ZrO2 [Pca21], polar orthorhombic structure, axes b < c < a, in tension along [001], other stresses relaxed; DFT-r2SCAN; transverse strain ε_[100] under an applied tensile strain of 8.8% -0.9 %; transverse strain ε_[100] under an applied tensile strain of 10% -0.5 %